Computed values

Formula & Symmetry & Method & Calculated band-gap energy [eV] \\
\hline
Ba₃GaO₅ & I4/mcm & HSE & 0.0 \\